DFT results

Tl2GeO3 in #14 was studied in r²SCAN, where its formation energy from the elements equals -1.31 eV per atom.
ScZr23N32 in #6 was studied in r²SCAN, where its formation energy from the elements equals -1.78 eV per atom.